First-principles data

| Compound | Symmetry | Case | lab value | Theory | Remark | Result |
|---|---|---|---|---|---|---|
| tetragonal Ga2Al4P3Sb3 | P-4m2 | -1.2% biaxial strain in the (001) plane | - | rMGGAC | - | orientationally averaged effective hole mass (harmonic average) 0.272 m_e |
| LiVOsSn | F-43m | - | - | MS0 | - | orientationally averaged effective hole mass (harmonic average) 0.517 m_e |
| trigonal silver thioaluminate | P3m1 | - | - | r²SCAN | - | orientationally averaged effective hole mass (harmonic average) 0.727 m_e |
| WSSe | P-6m2 | +1% biaxial strain in the (0001) plane | - | GFN1-xTB (tight binding) | doubtful: it relaxed to a cell whose proportions differ from the given one's by over 8% | orientationally averaged effective hole mass (harmonic average) 1.145 m_e; ΔE vs. the undeformed cell 2.405 meV per atom; average in-plane stress (σ_xx + σ_yy)/2 (tensile > 0) 2.124 GPa |
| tetragonal Cs3TeO4F | I4/mcm | - | - | HSE06 | doubtful | orientationally averaged effective hole mass (harmonic average) 3.111 m_e |
| trigonal AlPGeS | P3m1 | on the lattice of AlPSiS | - | rev-vdW-DF2 | - | orientationally averaged effective hole mass (harmonic average) 0.402 m_e; Hill shear modulus 23.95 GPa; aggregate Young's modulus Y (VRH) 60.63 GPa; C11 141.7 GPa; C12 34.71 GPa |
| orthorhombic GaB2N2As | Fmm2 | - | - | r2SCAN+rVV10 | - | orientationally averaged effective hole mass (harmonic average) 0.858 m_e |
| GeP4S7 | P-3m1 | - | - | LDA | doubtful | orientationally averaged effective hole mass (harmonic average) 0.475 m_e |
| rhombohedral Zn2SnSiO6 | R3 | - | - | r²SCAN | - | orientationally averaged effective hole mass (harmonic average) 2.499 m_e |
| orthorhombic Cu4Hg2SiGeS8 | Amm2 | - | - | LDA | doubtful: the gap is so narrow that the bands may be inverted | orientationally averaged effective hole mass (harmonic average) 0.169 m_e |
| CdZnTe2 | P-4m2 | +2% uniaxial strain along [110] | - | PBEsol | - | orientationally averaged effective hole mass (harmonic average) 0.155 m_e; median photon energy of the optical transitions 4.083 eV; ΔE vs. the undeformed cell 1.167 meV per atom; uniaxial stress σ (positive in tension) 0.662 GPa |
| orthorhombic Cs3NbO4 (cesium niobium oxide) | Imm2 | - | - | LAK | doubtful | orientationally averaged effective hole mass (harmonic average) 4.888 m_e |
| WO3 | P-421m | +4.5% shear strain between [110] and [001] | - | mBJ | doubtful | orientationally averaged effective hole mass (harmonic average) 1.929 m_e |
| rhombohedral Zn3Ga2Se6 (zinc gallium selenide) | R3 | +2% biaxial strain in the (10-10) plane, other dimensions held | - | r²SCAN | doubtful: two programs disagree under PBEsol | orientationally averaged effective hole mass (harmonic average) 0.783 m_e |
| monoclinic C6H4BCl3N2Se | C2/m | - | - | r2SCAN+D3(BJ) | doubtful | orientationally averaged effective hole mass (harmonic average) 2.423 m_e |
| 8H-carborundum | - | - | SiC (4H, P63mc): hole mass = 1 m_e (density-of-states) | r²SCAN | - | orientationally averaged effective hole mass (harmonic average) 0.603 m_e |
| monoclinic Cu2SiSe3 | Cc | - | - | PBEsol | - | orientationally averaged effective hole mass (harmonic average) 0.160 m_e; Hill shear modulus 30.47 GPa; aggregate Young's modulus Y (VRH) 80.47 GPa; Poisson's ratio (Voigt–Reuss–Hill average) 0.320; polycrystalline P-wave velocity 4.648 km s⁻¹ |
| triclinic C12H4F4Cl2O2 | P-1 | - | - | optPBE-vdW | - | orientationally averaged effective hole mass (harmonic average) 2.382 m_e |
| CTe2 | P42/mnm | - | - | rVV10 | doubtful | orientationally averaged effective hole mass (harmonic average) 0.883 m_e |
| triclinic C18H10Cl2O2Se2 | P-1 | at 2 GPa | - | rVV10 | doubtful | orientationally averaged effective hole mass (harmonic average) 4.153 m_e |
| cubic YGaO3 (yttrium gallium oxide) | Pm-3m | - | - | rSCAN | - | orientationally averaged effective hole mass (harmonic average) 0.797 m_e |
| trigonal PbMgSnS3 (lead magnesium tin sulfide) | P3m1 | - | - | MS0 | - | orientationally averaged effective hole mass (harmonic average) 0.227 m_e |
| fcc argon | Fm-3m | +0.8% biaxial strain in the (111) plane | - | rVV10 | doubtful | orientationally averaged effective hole mass (harmonic average) 2.404 m_e |
| GeTiO3 | P4mm | at 16 GPa | - | PBEsol | - | orientationally averaged effective hole mass (harmonic average) 0.497 m_e |